Simulation summary

LAK run on cubic PbAlCa₆O₂ (Fm3̄m, no. 225) (remark: doubtful: it includes the strain energy of another functional's geometry) finished: ΔH_mix relative to Ca₃AlO (Pm3̄m) and Ca₃PbO (Pm3̄m) = 8.428 meV atom⁻¹